Calculated properties

4H-SiC (P6₃mc, no. 186), Cr_C defect, 4H polytype, quasi-cubic (k) C site, charge +1, 3 unpaired electrons, Cr relaxed off the site, like an interstitial beside a vacancy, no free-carrier scattering, 1e20 defects/cm³ by HSE06 (partly with r2SCAN force constants) + T-matrix and Boltzmann transport (remark: the same calculation in r2SCAN missed its lab check on dopants that give free carriers; the defect's scattering is probably a little low; leaves out scattering by the defect's spin or reorientation; from a small supercell, whose images affect the defect strongly) => mean inverse phonon lifetime at 2 THz from defect-induced force-constant changes alone 0.44 ns⁻¹, mean inverse phonon lifetime at 3 THz from defect-induced force-constant changes alone 2.9 ns⁻¹, mean inverse phonon lifetime at 4 THz from defect-induced force-constant changes alone 16 ns⁻¹, mean inverse phonon lifetime at 6 THz from defect-induced force-constant changes alone 140 ns⁻¹, mean inverse phonon lifetime at 8 THz from defect-induced force-constant changes alone 190 ns⁻¹, mean inverse phonon lifetime at 12 THz from defect-induced force-constant changes alone 160 ns⁻¹